Computed values

[hybrid DFT (HSE06)] ScTiCu4GaAl in P4/mmm, Ge substituting for Al, 1 in 4: DOS within ~0.4 eV of EF = 0.235 states/eV per atom
[hybrid DFT (HSE06)] D022 VAl3 in I4/mmm: DOS within ~0.4 eV of EF = 0.194 states/eV per atom
[rMS-RPBEl] Ag2RhCl6 in R-3: DOS within ~0.4 eV of EF = 0.906 states/eV per atom
[DFT (PBEsol)] CaCu2Ge in P63/mmc, neutral point defect Cu_i, 32-site supercell: DOS within ~0.4 eV of EF = 0.332 states/eV per atom
[r2SCAN+D3(BJ)-ATM] Ba2MgZnGe2 in C2/m: DOS within ~0.4 eV of EF = 0.218 states/eV per atom
[DFT (r2SCAN)] MgGdIn in P-62m, neutral point defect v_In (next to 3 Gd and 6 Mg), 27-site supercell (remark: doubtful: the average over energy may be far from the value at the Fermi level itself, and can even change the other way): DOS within ~0.4 eV of EF = 0.439 states/eV per atom, spin polarisation in the vicinity of the Fermi level = 8.53 %
[SCAN] Zr4Ta2Si5 in C2/m: DOS within ~0.4 eV of EF = 0.431 states/eV per atom
[BEEF-vdW] hexagonal MnCoGe in P63/mmc, point defect Fe_Mn, doped with 25% iron: DOS within ~0.4 eV of EF = 0.828 states/eV per atom, spin polarisation in the vicinity of the Fermi level = -23.98 %, total spin magnetic moment of the cell = 12.99 Bohr magnetons, maximum spin magnetic moment on a single atom = 3.053 Bohr magnetons
[WC] Mo5RuPtAl in Pmm2, point defect Ag_Pt, 1 out of 4: DOS within ~0.4 eV of EF = 0.626 states/eV per atom
[DFT-LDA] L12 TiAl3 in Pm-3m, Si substituting for Al, 1 in 48: DOS within ~0.4 eV of EF = 0.554 states/eV per atom
[DFT (r2SCAN)] Ta3NbCr4B8 in Cm: DOS within ~0.4 eV of EF = 0.476 states/eV per atom, ΔH_mix relative to NbCrB2 (Amm2) and TaCrB2 (Amm2) = -0.359 meV per atom
[r2SCAN+D3(BJ)+SOC] C14 ZrV2: DOS within ~0.4 eV of EF = 1.568 states/eV per atom
[DFT (r2SCAN)] C14 Laves phase KAg2, point defect La_K, 1 out of 12: DOS within ~0.4 eV of EF = 0.328 states/eV per atom
[hybrid DFT (HSE06)] Sn2Ge5 in P1, neutral point defect Ge_Sn (site 2 of 4), 28-site supercell: DOS within ~0.4 eV of EF = 0.030 states/eV per atom
[r2SCAN+rVV10] A15 Nb3Pt in Pm-3n: DOS within ~0.4 eV of EF = 1.050 states/eV per atom
[r2SCAN+rVV10] Sc2Rh4ZnSn in R-3m, point defect Al_Zn, 1 out of 4: DOS within ~0.4 eV of EF = 0.390 states/eV per atom